Simulation summary

With r2SCAN+rVV10, we obtain for Ac4CaS7 [Cm] a shortest Ca–S bond length of 2.78 Å and a shortest Ac–S bond length of 2.90 Å.
With DFT-r2SCAN, we obtain for Sc5Zn4In [P4/mmm] a shortest Sc–Zn bond length of 2.86 Å and a shortest Sc–In bond length of 3.09 Å.
Calculations on FeB-type BMn [Pnma] with DFT-r2SCAN yield a shortest B–B distance of 1.80 Å and a shortest Mn–B bond length of 2.16 Å.
With DFT-r2SCAN, we obtain for O2Ru [C2/m] a shortest Ru–O bond length of 1.91 Å.
With DFT-r2SCAN, we obtain for Ag2AuBa6Ir [P2_1/c] a shortest Ba–Ir bond length of 3.02 Å, a shortest Ba–Au bond length of 3.26 Å and a shortest Ba–Ag bond length of 3.45 Å.
With r2SCAN+rVV10, we obtain for Ba6NP2 [P2_1/c] a shortest Ba–N bond length of 2.62 Å and a shortest Ba–P bond length of 3.23 Å.
With DFT-r2SCAN, we obtain for Ca2HgPd2 [Immm] a shortest Pd–Pd distance of 2.68 Å, a shortest Pd–Hg bond length of 2.76 Å and a shortest Ca–Pd bond length of 2.99 Å.
Calculations on CuLa6Zn5 [Immm] with DFT-r2SCAN yield a shortest La–Cu bond length of 3.18 Å and a shortest La–Zn bond length of 3.19 Å.
With DFT-r2SCAN, we obtain for Ni8Zn3Zr [P3m1] a shortest Ni–Ni distance of 2.31 Å, a shortest Ni–Zn bond length of 2.63 Å and a shortest Zr–Ni bond length of 2.73 Å.
With DFT-r2SCAN, we obtain for Al9MgNi3 [C2/m] a shortest Ni–Al bond length of 2.47 Å and a shortest Mg–Al bond length of 2.99 Å.
Calculations on NpS8Sb3Tl3 [R-3m] with r2SCAN+rVV10 yield a shortest Np–S bond length of 2.70 Å, a shortest Sb–S bond length of 2.75 Å and a shortest Tl–S bond length of 3.16 Å.
Calculations on Li2NiCr(PO4)2 [P21/m] with r2SCAN+U yield a shortest P–O bond length of 1.52 Å, a shortest Ni–O bond length of 2.02 Å, a shortest Cr–O bond length of 2.03 Å and a shortest Li–O bond length of 2.09 Å.